formula; symmetry; functional; intrinsic resistivity at 300 K [μΩ-cm]; measured
Tb3ReB7; Cmcm; r2SCAN meta-GGA; 144.5; -
MnP-type rhodium monoarsenide; -; DFT (PBEsol); 53.4; -
La₂CuGa; Pmmn, no. 59; r2SCAN meta-GGA; 130.1; -
ordered Hf₀.₅Zr₀.₅N; P4/mmm, no. 123; r2SCAN meta-GGA; 14.7; -
KNb₆Se₈; P-6, no. 174; r2SCAN meta-GGA; 304.4; -
ZrCu₄Si₂; P4₂/mnm, no. 136; r2SCAN meta-GGA; 21.3; -
epsilon-titanium(II) oxide; -; DFT (PBEsol); 23.6; TiO (B1, Fm-3m): resistivity 285 μΩ cm (298 K)
Y₅BSe₄; I4/m, no. 87; r2SCAN meta-GGA; 29.8; -
Ni3Si; Pm-3m; r2SCAN meta-GGA; 36.4; resistivity 93 μΩ cm (293 K)
SmAg₂Ge₂; I4/mmm, no. 139; r2SCAN meta-GGA; 16.5; -
ScGe; Cmcm; DFT (PBEsol); 19.6; -
InSb₂Te₄; R-3m, no. 166; r2SCAN meta-GGA; 258.3; -
HfZr4C5; I4/mmm; r2SCAN meta-GGA; 18.7; -
KAg₃In₂; Cmcm, no. 63; DFT (PBEsol); 40.7; -
Ti₁₀Ga₃As₃; P-62m, no. 189; DFT (PBEsol); 68.2; -
Sc₅Si₃; P6₃/mcm, no. 193; r2SCAN meta-GGA; 95.0; resistivity 143 μΩ cm (293 K)
La₅Ru₂; C2/c, no. 15; r2SCAN meta-GGA; 278.8; -
Sc₃S₄; I4/mmm, no. 139; r2SCAN meta-GGA; 25.6; -
Sr₂Ag₃In; Cm, no. 8; r2SCAN meta-GGA; 44.2; -
Zr₄Ta₂C₅; C2/m, no. 12; r2SCAN meta-GGA; 23.6; -
DyPd₈P₂; C2/m, no. 12; r2SCAN meta-GGA; 27.9; -
Ca₃Pd₇Si₄; C2/m, no. 12; r2SCAN meta-GGA; 46.4; -
Nd2RhCu; P21/m; r2SCAN meta-GGA; 36.6; -
Th₃B₂C₃; P2/m, no. 10; r2SCAN meta-GGA; 49.4; -